Calculated properties

We ran rev-vdW-DF2//r²SCAN+rVV10 on the reaction Hf(MeCp)2Me(OMe) → Hf(MeCp)2(OMe)* + Me* (Hf(MeCp)2Me(OMe) = methoxo(methyl)bis(methylcyclopentadienyl)hafnium) at a full inhibitor layer of trimethoxy(propyl)silane (bound by Si(nPr)(OMe)3 → SiC6H15O3* + ½ H2; 1.9 per nm²) on bare (0001) face of ruthenium (1.57 nm² surface unit cell) (remark: not checked against measurements; a product has no bond to the surface, and might desorb) and found that its ΔE_r for forming the adsorbed products from the non-interacting reactants is 0.46 eV.